PBEsol+DMFT run on V₄InC₂Sb in P6̄m2 finished: max. long-lived d moment (PM state) = 0.263 μB, instantaneous d-shell moment (maximum over sites) = 1.821 μB, quasiparticle mass enhancement 1/Z = 1.269
PBEsol+DMFT run on Fe₄Pd₃Ni in I4/mmm finished: max. long-lived d moment (PM state) = 2.594 μB, instantaneous d-shell moment (maximum over sites) = 2.798 μB
PBEsol+DMFT run on MnFe₃Si₄ in R3, gallium on the silicon site (Ga_Si) (next to 6 Fe, 1 Mn and 6 Si), substitution level 1/16 finished: max. long-lived d moment (PM state) = 0.612 μB, instantaneous d-shell moment (maximum over sites) = 1.914 μB
PBEsol+DMFT run on NdNi2P2 in I4/mmm, (100) surface, 3.9 Å film finished: max. long-lived d moment (PM state) = 0.052 μB, instantaneous d-shell moment (maximum over sites) = 0.967 μB, quasiparticle mass enhancement 1/Z = 1.127
PBEsol+DMFT run on A15 Mo₃Ir finished: max. long-lived d moment (PM state) = 0.132 μB, instantaneous d-shell moment (maximum over sites) = 1.771 μB, quasiparticle mass enhancement 1/Z = 1.116
PBEsol+DMFT run on HfTi2Al4 in I4/mmm, (101) surface, 4.1 Å film finished: max. long-lived d moment (PM state) = 0.683 μB, instantaneous d-shell moment (maximum over sites) = 1.760 μB, quasiparticle mass enhancement 1/Z = 1.633
PBEsol+DMFT run on La₂IrPd in Fm3̄m, nickel on the iridium site (Ni_Ir), substitution level 1/8 finished: max. long-lived d moment (PM state) = 0.136 μB, instantaneous d-shell moment (maximum over sites) = 1.011 μB
PBEsol+DMFT run on Mn3IrPt11Ga in P4mm finished: max. long-lived d moment (PM state) = 3.942 μB, instantaneous d-shell moment (maximum over sites) = 4.050 μB
PBEsol+DMFT run on MnAl2Ga in P42/mnm finished: max. long-lived d moment (PM state) = 0.746 μB, instantaneous d-shell moment (maximum over sites) = 1.994 μB, quasiparticle mass enhancement 1/Z = 1.760
PBEsol+DMFT run on LiNbIrAl in F-43m, (110) surface, 4.3 Å film finished: max. long-lived d moment (PM state) = 0.350 μB, instantaneous d-shell moment (maximum over sites) = 1.800 μB, quasiparticle mass enhancement 1/Z = 1.168
PBEsol+DMFT run on TaCo2Al in Fm-3m finished: max. long-lived d moment (PM state) = 0.494 μB, instantaneous d-shell moment (maximum over sites) = 1.457 μB
PBEsol+DMFT run on HfMn₆Sn₆ (101̄1) in P6/mmm, d_slab = 4.1 Å finished: max. long-lived d moment (PM state) = 3.484 μB, instantaneous d-shell moment (maximum over sites) = 3.640 μB